Calculated properties

crystal, space group, functional, remark, ω_max(Γ) [1/cm]
hexagonal CrMo2CN2, P-6m2, DFT-PBEsol, without LO-TO splitting, 697
tetragonal SrAu4ZnIn, I-4m2, PET-OMAD-S (machine-learned potential), without LO-TO splitting, 205
monoclinic Ga6Te4SeS, Cm, MACE-MPA-0+D3(BJ) (machine-learned potential), without LO-TO splitting, 268
hexagonal Y3AuAl3Si2, P-62m, DFT-PBEsol, without LO-TO splitting, 306
tetragonal Mg2HgZn2Se5, I-4m2, PET-MAD-S 1.6 (machine-learned potential), without LO-TO splitting, 334
hexagonal In3Ga4Ge2, P-62m, SevenNet-l3i5 (machine-learned potential), without LO-TO splitting, 122
trigonal BaCaAu2As2, P-3m1, MACE-MPA-0 (machine-learned potential), without LO-TO splitting, 162
monoclinic SnPtS3Se, Cm, rVV10, without LO-TO splitting, 324
rhombohedral Sc4RhPd2Au, R-3m, PET-OMAD-S (machine-learned potential), without LO-TO splitting, 250
monoclinic ScBi4SbTe9, Cm, SevenNet-l3i5+D3(BJ) (machine-learned potential), without LO-TO splitting, 206
trigonal TlMnAsI6, P312, DFT-PBEsol, without LO-TO splitting, 176
orthorhombic ScNiCu, Cmcm, PET-OMat-S (machine-learned potential), without LO-TO splitting, 248
rhombohedral Hf2ZnC, R-3m, DFT-PBEsol, without LO-TO splitting, 591
ZrTi4Fe5, P4/mmm, DFT-PBEsol, without LO-TO splitting, 385
tetragonal LaIrGeN, P4/nmm, DFT-PBEsol, without LO-TO splitting, 665
tetragonal BaPd2InAl, P4/nmm, DFT-PBEsol, without LO-TO splitting, 269